## Si4O5N2 (amorphous), reaction Si-N + HF → Si-F + H-N of one molecule with one Si-N bond, at one 1.62 Å bond picked for a low transition state, with the attacked Si bonded to 4 N, and the leaving N to 2 Si at an angle of 142° to the bond
transition-state theory on r2SCAN+rVV10 results
remark: not checked against measurements; a learned potential made the glass; may be several orders of magnitude too high; the attacked bond doesn't fully break; no tunnelling or back reaction
log10 of the rate constant in s⁻¹ (once the molecule is beside the bond, 25 °C): 9.5
log10 of the rate per bond in s⁻¹ (in equilibrium with the gas at 1 bar, 25 °C): 9.5

## gas-phase reaction Ru(CH2CHCH2)2(cod) → Ru(cyclo[CH2CH2CHCHCH2CHCHCH])(CH2CHCH2) + CH3CHCH2, cod: 1,5-cyclooctadiene
transition-state theory on ωB97M-V//PBE0-D3(BJ) with Lindemann falloff results
remark: this method missed its lab check on main-group rates
log10 of the rate constant in s⁻¹ (300 °C, in 100 Pa of N2): -9.8

## gas-phase reaction AlH2Cl → AlH + HCl
transition-state theory on r2SCAN-D4//PBE0-D3(BJ) with Lindemann falloff results
remark: the same calculation in ωB97M-V missed its lab check on main-group rates; the saddle lies below the separated products
log10 of the rate constant in s⁻¹ (300 °C, in 100 Pa of N2): -15.1

## hydrogenated amorphous silicon carbonitride (SiCN:H) with 39% H (modelled as Si36N22C28H54), reaction Si-C + H2O → Si-OH + H-C of one molecule with one Si-C bond, at one 1.89 Å bond picked for a low product, with the attacked Si bonded to 1 H, 1 N and 2 C, and the leaving C to 1 H and 3 Si at angles of 90°, 110° and 146° to the bond
transition-state theory on r2SCAN+rVV10 results
remark: not checked against measurements; the glass is a bond-switching model; may be several orders of magnitude too high; no tunnelling or back reaction
log10 of the rate constant in s⁻¹ (once the molecule is beside the bond, 25 °C): -17.4
log10 of the rate per bond in s⁻¹ (in equilibrium with the gas at 1 bar, 25 °C): -17.4